OsBr2Cl6 in P2_1/c, No. 14 by r²SCAN+rVV10 → electron affinity of the monolayer 6.01 eV, net magnetic moment of the monolayer 2 μB per formula unit, single-layer thickness (outermost atoms, center to center) 3.51 angstrom, repeat distance per layer in the bulk 5.82 angstrom, minimum interatomic separation between neighbouring layers 3.57 angstrom
TiMnIrGe in F-43m, No. 216, (111) surface, top layer Ti, then Ir, from the bulk band edges by r²SCAN → conduction band minimum below the vacuum level 2.85 eV
Ba(OH)2·H2O in Pmc21, (120) surface, ending in H over half a plane of O2H2, half a plane of O2H2, O, Ba, H and H, from the bulk band edges by r²SCAN+rVV10 → conduction band minimum below the vacuum level 0.78 eV
WSe2, Ag migration by the interstitial mechanism, bulk 2H, charge +1 by HSE (remark: this method missed its lab check) → diffusion barrier in the (0 0 1) plane 0.52 eV
Mn3BrCl7 in P3m1 by r²SCAN+U+rVV10 → vacuum level difference between the two sides of the monolayer 0.05 eV, net magnetic moment of the monolayer 13 μB per formula unit, single-layer thickness (outermost atoms, center to center) 3.28 angstrom, lattice strain on going from bulk to free-standing monolayer 0.3 %, repeat distance per layer in the bulk 5.99 angstrom, minimum interatomic separation between neighbouring layers 3.60 angstrom
SrMgPdSn2 in P4/nmm, No. 129, (101) surface, top layer Sr, then MgSn by r²SCAN → average surface stress (fxx + fyy)/2 (positive in tension) 0.6 N/m
sinoite (disilicon dinitride oxide), point defect C_O by r²SCAN with HSE06 band edges → ZPL (h⁺ capture at q = -1) 3.47 eV, relaxation energy E_rel (hole capture, initial charge -1) 0.98 eV, mean phonon energy ħω for hole capture at q = -1 80 meV, lower-bound estimate of the Huang–Rhys parameter S for hole trapping in charge state -1 12.3, classical hole capture barrier from the configuration coordinate diagram (initial charge -1) 1.57 eV, photoluminescence peak energy for radiative recombination of a valence-band hole with the defect in charge state -1 2.48 eV
Ba2TiNbO6 in Fm-3m, No. 225 by r²SCAN → average volume per atom 13.3 Å³ per atom